First-principles data

Within DFT-r2SCAN, AlGaP2 (P3m1, #156) is found to have a harmonic mean of the directional hole effective masses of 0.347 m_e.
TaPtTe4 (P2/m) was studied in PBE+D3(BJ), where its mean atomic volume equals 26.0 Å3/atom.